Calculated properties

Task: estimate the DFT-HSE06 result for Mg4SSe2Te (R3m).
Answer: theoretical smallest direct gap 2.322 eV

Q: What does DFT-r2SCAN give for FeNi3 (P4/mmm) (remark: not the ground state)?
A: The density of states within about 0.4 eV of the Fermi level is 0.834 states/eV per atom, the spin polarisation near the Fermi level is -31.23 % and the largest spin moment on one atom is 3.325 μB.
Experimentally, FeNi3 (Cu3Au type (L1_2), Pm-3m) has an ordered moment of 2.97 μB (for Fe, 298 K, neutron diffraction and magnetization).

Q: What does PBEsol+D3 give for RbLiGeF6 (P312) (under biaxial strain of +3% in the (11-20) plane)?
A: The energy relative to the unstrained cell is 3.825 meV/atom and the mean in-plane stress, positive in tension is 1.358 GPa.

Task: estimate the DFT-HSE06 result for Cu3SbTe4 (I-42m) (+3% biaxial strain in the (001) plane, other dimensions held).
Answer: density of states within about 0.2 eV of the Fermi level 0.132 states/eV per atom